DFT results

cubic Rh7Co (Fm-3m), iron replacing cobalt, 1 of 4 replaced by DFT-PBEsol (remark: not the ground state) -> DOS near EF (about ±0.4 eV) 1.344 states/eV per atom, spin polarization around the Fermi energy 2.47 %, net spin magnetisation per cell 13.47 μ_B, largest local magnetic moment (spin contribution) 3.024 μ_B
orthorhombic CaGa2Al (Pnma), neutral gallium self-interstitial, supercell size: 32 atoms by DFT-PBEsol -> DOS near EF (about ±0.4 eV) 0.267 states/eV per atom
hexagonal TaNbV2N4 (P-6m2), hafnium replacing tantalum, 1 of 4 replaced by r2SCAN+SOC -> DOS near EF (about ±0.4 eV) 0.320 states/eV per atom
rhombohedral LaHf2Zn9 (R-3m) by DFT-r2SCAN -> DOS near EF (about ±0.4 eV) 0.617 states/eV per atom
monoclinic Mn6AlGa2B6 (C2/m) by DFT-r2SCAN (remark: doubtful: the cells may be in different spin or electronic states, so their differences needn't come from the stated change) -> DOS near EF (about ±0.4 eV) 0.599 states/eV per atom, spin polarization around the Fermi energy -27.70 %, largest local magnetic moment (spin contribution) 2.319 μ_B
orthorhombic Zr5Zn2Sn (Fmmm) by HSEsol -> DOS near EF (about ±0.4 eV) 1.070 states/eV per atom
WIrO6 (Fm-3m), Nb substituting for W, 1 in 4 by DFT-r2SCAN -> DOS near EF (about ±0.4 eV) 0.497 states/eV per atom
hexagonal ScPtZn (P-62m) by DFT (LDA) -> DOS near EF (about ±0.4 eV) 0.672 states/eV per atom
1T-SiTe2 (P-3m1), C substituting for Si, 1 in 9 by rev-vdW-DF2 -> DOS near EF (about ±0.4 eV) 0.514 states/eV per atom
tetragonal V2MoWPd8 (I4/mmm) by DFT-r2SCAN -> DOS near EF (about ±0.4 eV) 0.836 states/eV per atom, VWPd4–VMoPd4 mixing energy (P4/mmm endmembers as reference) -1.461 meV per atom
monoclinic TiVS3 (P21/m), antimony replacing sulfur (4-fold site), 1 of 18 replaced by HISS (remark: doubtful: the cells may be in different spin or electronic states, so their differences needn't come from the stated change) -> DOS near EF (about ±0.4 eV) 0.330 states/eV per atom
orthorhombic ScZrGa4 (Imm2) by N12 -> DOS near EF (about ±0.4 eV) 0.429 states/eV per atom
monoclinic Ge2Si2C (Cm), neutral vacancy on the carbon sublattice (site 1 of 2), supercell size: 50 atoms by DFT-PBEsol -> DOS near EF (about ±0.4 eV) 0.112 states/eV per atom
MoPd3 (I4/mmm), neutral Mo vacancy, 36-atom cell by DFT-r2SCAN -> DOS near EF (about ±0.4 eV) 0.736 states/eV per atom
tetragonal VNi2Zn (P4/mmm), aluminum replacing zinc, 1 of 8 replaced by r2SCAN+SOC -> DOS near EF (about ±0.4 eV) 0.685 states/eV per atom
trigonal TaMo3S7Se (P3m1), neutral selenium-on-sulfur antisite (site 3 of 7), supercell size: 48 atoms by SCAN+rVV10 -> DOS near EF (about ±0.4 eV) 0.183 states/eV per atom